Calculated properties

| Formula | System | Method | Wiberg bond index of the Sc–O bond to the leaving group | q_IAO(central Sc) [e] | q_IAO(leaving O) [e] |
|---|---|---|---|---|---|
| the transition state in the aqueous cleavage of the Sc-O bond of ScCl2(H2O)-OSc(OH)2(H2O) (a cluster model of Sc2O3) by water | 3 further explicit waters, in pure water, hydrolysis; at this point: Sc-O breaks | ωB97M-V/SMD//B3LYP-D4 | 0.06 | 1.19 | -0.84 |